Simulation summary

At the r2SCAN+rVV10 on rev-vdW-DF2 geometries level, an ordered monolayer of the thiol C12H10S (R-SH → RS* + ½ H2, R = biphenyl-4-yl) on pristine Ir(111) (4.49 molecules per nm², 2 per cell) (remark: not checked against measurements; a thicker slab probably binds a little more strongly) shows a reaction energy per molecule (from the uncoated surface and the gas, negative if favourable) of -2.29 eV. According to binary-encounter-Bethe (BEB) theory on G0W0 levels//ωB97X-D3(BJ), gaseous Co(MeCp)(C4H6) (name: (butadiene)(methylcyclopentadienyl)cobalt) (remark: not checked against measurements) has a total electron-impact ionization cross section at 50 eV of 27.8 Å², a total electron-impact ionization cross section at 70 eV of 29.7 Å², a total electron-impact ionization cross section at 100 eV of 29.4 Å², a total electron-impact ionization cross section at 200 eV of 24.1 Å², a total electron-impact ionization cross section at 500 eV of 14.6 Å² and a total electron-impact ionization cross section at 1000 eV of 9.03 Å².